| crystal | symmetry | system | functional | result |
|---|---|---|---|---|
| MoPd3Si5 | P3m1 | with the lattice vectors of MoNi3Si5 | HSE06 hybrid DFT | density of states within about 0.2 eV of the Fermi level 0.273 states/eV per atom |
| Ta4NbFe | C2/m | - | r2SCAN+rVV10 | density of states within about 0.2 eV of the Fermi level 0.848 states/eV per atom; spin polarisation near the Fermi level -5.16 %; largest spin moment on one atom 1.631 μB |
| V7Mo2 | C2/m | - | MS2 | density of states within about 0.2 eV of the Fermi level 1.386 states/eV per atom |
| MnCu4ZnAlGa | P4/mmm | - | DFT-LDA | density of states within about 0.2 eV of the Fermi level 0.372 states/eV per atom; spin polarisation near the Fermi level -10.70 %; largest spin moment on one atom 2.934 μB |